{"compound": "w-BN", "space_group": "P63mc", "system": "+1.5% biaxial strain in the (0001) plane", "method": "DFT-PBEsol", "static ε_r": 6.9, "measured": "unstrained BN (phase not stated): static permittivity = 7.1 (298 K, from infrared measurement)"}
{"compound": "SrHF", "space_group": "F-43m", "method": "DFT (LDA)", "static ε_r": 7.7}
{"compound": "orthorhombic ordered AlAs0.5Sb0.5", "space_group": "No. 31", "method": "DFT-PBEsol", "remark": "doubtful", "static ε_r": 12.9}
{"compound": "ZnSc2O4 spinel", "method": "DFT-PBE", "static ε_r": 17.8}
{"compound": "cubic Sr3PCl3", "space_group": "No. 221", "method": "DFT-PBEsol", "static ε_r": 10.1}
{"compound": "wurtzite gallium nitride", "space_group": "No. 186", "method": "DFT-PBEsol", "static ε_r": 10.4, "measured": "static permittivity = 9 (wurtzite)"}
{"compound": "rhombohedral potassium lutetium sulfide (KLuS2)", "space_group": "No. 166", "system": "+1.5% biaxial strain in the (10-10) plane", "method": "DFT-r2SCAN", "static ε_r": 11.3}
{"compound": "trigonal silica (SiO2)", "space_group": "No. 152", "system": "+1.2% biaxial strain in the (0001) plane", "method": "DFT-r2SCAN", "static ε_r": 4.4, "measured": "unstrained SiO2 (quartz, P3121): static permittivity = 4.52"}